Simulation summary

SiH3N(C(CH3)(NCH3))(CH3) adsorbed on Ru/Si-terminated CsCl-type RuSi(110) by detailed balance with unit sticking on r2SCAN+rVV10//rev-vdW-DF2 (remark: the same calculation in rev-vdW-DF2 missed its lab check on binding energies; some starts fell apart, so it may be short-lived) => log10 k$_{des}$ (s⁻¹) at 200 °C -6.5, log10 k$_{des}$ (s⁻¹) at 300 °C -1.9, log10 k$_{des}$ (s⁻¹) at 400 °C 1.2
Ir(hfac)(CO)2 adsorbed on Ir(111), hfac: hexafluoroacetylacetonate by detailed balance with unit sticking on optB88-vdW//rev-vdW-DF2 (remark: the same calculation in rev-vdW-DF2 missed its lab check on binding energies) => log10 k$_{des}$ (s⁻¹) at 200 °C -10.7, log10 k$_{des}$ (s⁻¹) at 300 °C -5.4, log10 k$_{des}$ (s⁻¹) at 400 °C -1.7